Computed values

Os2Ir7B (P-6m2) by r2SCAN meta-GGA → heat of formation 0.0 eV atom⁻¹
Cu2MgHfO4 (P2/m) by r2SCAN meta-GGA → heat of formation -2.3 eV atom⁻¹
LiNd5S8 (I-4) by r2SCAN meta-GGA → heat of formation -2.3 eV atom⁻¹
P-copper tungsten sulfide by r2SCAN meta-GGA → heat of formation -0.5 eV atom⁻¹
VAsO4 (P2_13) by r2SCAN meta-GGA → heat of formation -2.0 eV atom⁻¹
copper aluminium disulphide (P-4m2) by r2SCAN+rVV10 → heat of formation -1.0 eV atom⁻¹
GaGe3 (I-42d) by r2SCAN+rVV10 → heat of formation 0.1 eV atom⁻¹
BaCuGa (P6_3/mmc) by r2SCAN meta-GGA → heat of formation -0.2 eV atom⁻¹
2H-barium manganese trioxide (P6_3/mmc) by r2SCAN meta-GGA → heat of formation -2.6 eV atom⁻¹
NiTeSe (Pmn2_1) by r2SCAN+D4 → heat of formation -0.2 eV atom⁻¹
Na8Al6HSi6O26F (P1) by r2SCAN meta-GGA → heat of formation -2.8 eV atom⁻¹
CuTi3S6 (P-31m) by r2SCAN meta-GGA → heat of formation -1.4 eV atom⁻¹
RbIr4GaAl2Si (P4/nmm) by r2SCAN meta-GGA → heat of formation -0.7 eV atom⁻¹
ZrPb2 (P6_222) by HSE06 hybrid DFT → heat of formation -0.2 eV atom⁻¹
Ru3Ir2ZnSi4 (R-3m) by r2SCAN meta-GGA → heat of formation -0.6 eV atom⁻¹
MgIn14RuO24 (C2) by r2SCAN meta-GGA → heat of formation -1.8 eV atom⁻¹
Zr2TaSn2C2 (P-3m1) by r2SCAN meta-GGA → heat of formation -0.7 eV atom⁻¹
NiAs2O6 (P-31m) by r2SCAN meta-GGA → heat of formation -1.3 eV atom⁻¹
GdZr7O15F (P1) by r2SCAN meta-GGA → heat of formation -3.8 eV atom⁻¹
WMo2C3 (P-62m) by r2SCAN meta-GGA → heat of formation -0.2 eV atom⁻¹
anatase TiO2 (I41/amd) by r2SCAN+U → heat of formation -3.3 eV atom⁻¹ [measured: formation enthalpy = -939.7 kJ/mol (anatase, 298 K)]
MgZnPtO4 (Imma) by HSE06 hybrid DFT → heat of formation -1.5 eV atom⁻¹
KBi3O5 (Pc) by r2SCAN meta-GGA → heat of formation -1.3 eV atom⁻¹
Cu2HgSnTe4 (Pmn2_1) by r2SCAN+rVV10 → heat of formation -0.2 eV atom⁻¹